Simulation summary

## amorphous HfO2 with 6.7 OH per nm², reaction GeH4 → GeH3* + H*, 1.19 nm² cell
r2SCAN+rVV10 results
remark: one patch of a glass that a learned potential made; the product is barely a minimum
d(Ge–O) of the new bond in the product: 1.83 angstrom
d(H–Hf) of the new bond in the product: 1.92 angstrom

## H-terminated Si(001)-(2×1) except at the reaction site, reaction SiCl4(g) → SiCl3* + Cl* (dissociative adsorption) at the two atoms of one dimer (bare Ge and bare Ge), 2.36 nm² surface cell
HSE06-D3(BJ)//r2SCAN+rVV10 with a ωB97M-V cluster correction results
remark: r2SCAN+rVV10 missed its lab check on barriers
forward reaction barrier from the adsorbed state: 0.62 eV
transition-state energy relative to the separated reactants: 0.05 eV
reverse activation barrier Ea(rev): 2.04 eV
overall activation energy, largest rise from any state to a later one: 0.62 eV

## the gas-phase reaction Ti(iBu)4 → TiH(iBu)3 + Me2C=CH2
ωB97M(2)//ωB97M-V results
remark: not checked against measurements; the saddle lies below the separated products
HTS − H_reactants at 298 K, single step: 105.9 kJ mol⁻¹

## NiH (Fm-3m)
rev-vdW-DF2 results
remark: not checked against measurements
Gibbs free energy of formation at 200 °C from solid Ni and H2 gas at 1 bar (harmonic approximation): 0.090 eV per atom
Gibbs free energy of formation at 300 °C from solid Ni and H2 gas at 1 bar (harmonic approximation): 0.119 eV per atom
Gibbs free energy of formation at 400 °C from solid Ni and H2 gas at 1 bar (harmonic approximation): 0.148 eV per atom

## gaseous RhS2⁺, triplet, rearranged, cation of: rhodium disulfide
ωB97X-D3(BJ) results
remark: a ground state's spin is unsure
harmonic normal-mode frequency no. 1 of 3 counted from the lowest: 289 cm-1
harmonic normal-mode frequency no. 2 of 3 counted from the lowest: 364 cm-1
harmonic normal-mode frequency no. 3 of 3 counted from the lowest: 726 cm-1

## ZnO:Zr (P6₃mc) with [Zr] = 8.8×10²⁰ cm⁻³ (2.08% of Zn sites), without spin-orbit coupling, periodic arrangement of neutral dopant atoms, undoped bulk r2SCAN cell dimensions
HSE06 on r2SCAN geometries results
remark: not checked against measurements
Fermi level position above the CBM (pristine host, same electron density, compensating jellium): 1.507 eV

## zincblende SiC, Cd_C center, defect conc. 1E20/cm3, q = +1, 3 unpaired e⁻, excl. free-carrier scattering
PBEsol (partly with r2SCAN force constants) + T-matrix and Boltzmann transport results
remark: the same calculation in r2SCAN missed its lab check on dopants that give free carriers; the defect's scattering is probably a little low; leaves out scattering by the defect's spin or reorientation; may not be converged in the phonon mesh; from a small supercell, whose images affect the defect strongly
lattice thermal conductivity κL at 200 K: 203 W/m·K
lattice thermal conductivity κL at 400 K: 139 W/m·K
lattice thermal conductivity κL at 600 K: 105 W/m·K

## reaction BC* → B* + C* on Si-terminated PtSi(011) (axes b < a < c)
RPBE//rev-vdW-DF2 results
remark: the surface itself rearranges; a much lower path may exist
activation energy from the adsorbed reactant: 2.15 eV